DFT-r2SCAN gives InRuO4 in Pbcn a net moment of 0.00 μB/atom.